First-principles data

monoclinic ordered In0.5AlGa0.5Se3 (Cm) / HSE06@PBE / computed E_g (direct): 1.079 eV
L21 Ni2MnGa, biaxial ε_∥ = +4.5%, (111) plane / DFT (PBEsol) / average DOS within approximately ±0.2 eV of the Fermi level: 0.705 states/eV per atom / mean Fermi speed: 4.174 10⁵ m/s / spin polarisation near the Fermi level: -32.86 % / largest atomic spin magnetic moment: 3.292 μ_B / elastic strain energy: 51.68 meV/atom / mean in-plane normal stress in the tension-positive convention: 14.49 GPa [experiment: Ni2MnGa (Fm-3m): ordered moment = 2.27 μB (for Mn, 230 K, Mn on Mn site)]
tetragonal ordered Zn0.5Hg0.5I2 (P-4m2), biaxial ε_∥ = -2.4%, (001) plane / HSE06@PBE / computed band gap E_g: 2.52 eV
orthorhombic Ti2TaRh6Pt3 (Pmm2) / DFT-LDA / volume: 13.9 Å³ per atom
tetragonal AgBiO2 (P4mm) / PBE+D4 / volume: 15.2 Å³ per atom
Sn2ZrS6, ultrathin sheet / DFT (PBEsol) / IP: 6.79 eV
hexagonal WTi2ReS8 (P-6m2), biaxial ε_∥ = -0.8%, (0001) plane / PBE+D3(BJ) / computed band gap E_g: 0.00 eV
tetragonal MnZn3 (P4/mmm), biaxial ε_∥ = -0.8%, (001) plane / DFT-LDA / average DOS within approximately ±0.4 eV of the Fermi level: 0.482 states/eV per atom / largest atomic spin magnetic moment: 2.527 μ_B [experiment: unstrained MnZn3 (α): ordered moment = 2.5 μB (for Mn, neutron diffraction)]
trigonal HfWN2 (P3m1) / DFT (PBEsol) / volume: 12.9 Å³ per atom
orthorhombic Cd2InN (Cmcm) / DFT (PBE) / average DOS within approximately ±0.2 eV of the Fermi level: 0.269 states/eV per atom
AgCuHgI4 (P222), +1% biaxial strain in the (001) plane / DFT (PBE) / maximum first-shell Ag–neighbour separation r_max: 2.862 angstrom / strain along the (001) plane normal: -1.143 %
trigonal WVS3Se (P3m1) / PBE+D3(BJ) / average DOS within approximately ±0.2 eV of the Fermi level: 0.342 states/eV per atom / spin polarisation near the Fermi level: -45.27 % / largest atomic spin magnetic moment: 0.684 μ_B
rhombohedral bismuth / DFT (PBE) (remark: doubtful) / average DOS within approximately ±0.4 eV of the Fermi level: 0.186 states/eV per atom
orthorhombic TiV2W3N6 (Imm2), +3% axial strain along [001] at fixed cross-section / DFT (PBE) / average DOS within approximately ±0.4 eV of the Fermi level: 0.386 states/eV per atom / elastic strain energy: 16.05 meV/atom / axial stress under uniaxial loading (tensile positive): 17.44 GPa
Mo3Se5S, ultrathin sheet, biaxial in-plane strain ε = +0.75% / DFT (PBE) / elastic strain energy: 1.249 meV/atom / average in-plane stress (tensile positive): 1.006 N/m
SnPbSSe, sheet, -1.5% biaxial strain in its plane / HSE06@PBE (remark: doubtful) / IP: 4.71 eV